Within DFT-r2SCAN, the (11-22) surface of CaAgAs (P-62m) is found to have a surface energy of 0.91 J/m2. Within r²SCAN+rVV10, the Pb₂BaAs₂(0001) surface (R3̄m) is found to have a surface energy of 0.25 J/m2. the Sc₂KF₇(110) surface (Cmmm) was studied in DFT-r2SCAN, where its surface energy equals 0.37 J/m2. Within DFT-r2SCAN, PdHfAs (P6̄2m) is found to have a magnetic moment of 0.00 μB/atom.